an I4/mmm Pt2Si(101)/Imm2 SrSi6N8(010) stack was studied in r2SCAN+rVV10 (remark: this method failed a lab check: work of separation), where its work of separation per unit area equals 1.35 J/m².
Within r2SCAN+rVV10, a P6_3/mmc Cd(0001)/I-43d Bi4Ge3O12(100) stack (remark: this method failed a lab check: work of separation) is found to have a work of separation per unit area of 0.81 J/m².
a Pm-3n Nb3Pt(100)/Fm-3m ThSe(100) stack was studied in r2SCAN+rVV10, where its work of separation per unit area equals 2.57 J/m², its shortest interfacial contact distance equals 2.56 Å and its ΔΦ (Nb3Pt relative to ThSe) equals 1.71 eV.
Within r2SCAN+rVV10, P4/nmm SnO(001) on R3m MoS2(0001) is found to have a work of separation per unit area of 0.29 J/m², a shortest interfacial contact distance of 3.74 Å and an interfacial dipole shift of -0.39 eV.
Within r2SCAN+rVV10, a film of V(110) on Sr-terminated SrHfO3(010) (remark: this method failed a lab check: a work of adhesion's change between two substrates) is found to have an interface separation energy of 1.50 J/m², a work of adhesion (capped at twice the metal surface energy) of 1.50 J/m² and a Young contact angle θ_Y of 119 deg.
Within r2SCAN+rVV10, C2/c Li3TaO4(001) on P63mc InN(11-20) is found to have a work of separation per unit area of 1.32 J/m², a shortest interfacial contact distance of 2.04 Å and an interfacial dipole shift of -0.12 eV.
a Fm-3m Pd(111)/Fddd TiGe2(111) stack was studied in r2SCAN+rVV10, where its work of separation per unit area equals 3.57 J/m², its shortest interfacial contact distance equals 2.28 Å and its ΔΦ (Pd relative to TiGe2) equals 0.79 eV.
Within r2SCAN+rVV10, a Pnma BaSi2O5(100)/F-43m CdTe(111)B stack is found to have a work of separation per unit area of 0.71 J/m², a shortest interfacial contact distance of 2.23 Å and an interfacial dipole shift of -1.91 eV.
a film of Cu3Au(111) on LaB6(111) was studied in r2SCAN+rVV10, where its interface separation energy equals 1.75 J/m², its work of adhesion (capped at twice the metal surface energy) equals 1.75 J/m², its Young contact angle θ_Y equals 86 deg and its vertical distance across the interface equals 1.83 Å.
a P6_3/m Si3N4(10-10)/Cmc2_1 BaZnF4(110) stack was studied in r2SCAN+rVV10, where its work of separation per unit area equals 1.78 J/m², its shortest interfacial contact distance equals 1.59 Å and its interfacial dipole shift equals 0.45 eV.
Within r2SCAN+rVV10, a R-3m RbTmO2(10-14)/P-6m2 GaSe(0001) stack is found to have a work of separation per unit area of 0.29 J/m², a shortest interfacial contact distance of 3.42 Å and an interfacial dipole shift of -0.51 eV.
Within r2SCAN+rVV10, C2221 BaNb2O6(021) on F-43m GaP(100) is found to have a work of separation per unit area of 0.64 J/m², a shortest interfacial contact distance of 1.93 Å and an interfacial dipole shift of -1.92 eV.
Within r2SCAN+rVV10, a Fm-3m ZrN(100)/P4_2/mnm TaO2(110) stack is found to have a work of separation per unit area of 1.77 J/m² and a shortest interfacial contact distance of 2.10 Å.
Within r2SCAN+rVV10, Hf(0001) on C-ended W2C(110) (ζ-Fe2N structure) (remark: this method failed its lab check) is found to have an interface separation energy of 4.80 J/m², a work of adhesion (capped at twice the metal surface energy) of 4.33 J/m² and a Young contact angle θ_Y of 0 deg.
Within r2SCAN+rVV10, a P4_2/mnm MoO2(101)/Aem2 Ta3S2(010) stack is found to have a work of separation per unit area of 0.61 J/m² and a shortest interfacial contact distance of 2.54 Å.
I-4 ZnAl2Se4(001) on I-42m Cu2CdGeSe4(001) was studied in r2SCAN+rVV10, where its work of separation per unit area equals 1.08 J/m², its shortest interfacial contact distance equals 2.35 Å and its interfacial dipole shift equals 1.50 eV.